Simulation summary

- HZO [Pc], complex formed by a Mg atom occupying a Hf lattice site and a Ti atom occupying a Hf lattice site, polar orthorhombic phase, Hf and Zr in alternate (001) planes, charge 0, atom: Ti with 6 O at 1.84 to 2.29 Å, part of the defect: HSE06 ΔSCF on r2SCAN geometries (remark: such values missed their lab check, which had only other elements) Ti 2p core-level binding energy shift relative to substitutional Ti on the Hf site in charge state 0 -0.28 eV